First-principles data

At the the learned potential PET-MAD, at its own relaxed structure and not DFT's level, K2AlH5 (space group P4/mmm, #123) shows a relaxed volume (MLIP only) of 15.45 Å^3/atom, a MLFF formation energy at the MLFF-optimized geometry of -0.315 eV/atom and a MLIP E_hull (MLIP-relaxed structure) of -15 meV atom⁻¹.
At the r2SCAN+rVV10 level, NaEuS2 (space group R-3m, #166) shows a formation enthalpy of -1.82 eV/atom.